Computed values

At the ωB97M-V/SMD//B3LYP-D4 level, the second transition state in the aqueous cleavage of the Ge-N bond of Ge(OH)3-NHGeH3 (a cluster model of germanium oxynitride) by HF2⁻ (3 further explicit waters, etchant at 1 mol/L, associative path; at this point: Ge-F forms) shows a Ge(central)–N(leaving) Wiberg index of 0.49, an IAO net charge q(Ge) of the central atom of 1.70 e, a charge of the departing N atom in the intrinsic atomic orbital basis of -0.86 e and a WBI of the forming Ge–F bond of 0.14.